Computed values

Task: estimate the DD-PBE0 on HSE06 geometries result for interstitial Nb in diamond cubic Si [Fd-3m] (charge +2, spin 3/2, about Td symmetry, nucleus: Nb with 10 Si at 2.49 to 2.79 Å, part of the defect and with the most spin) (remark: not checked against measurements; sensitive to the k-mesh).
Answer: quadrupole coupling eQVzz/h of ⁹³Nb 0.00 MHz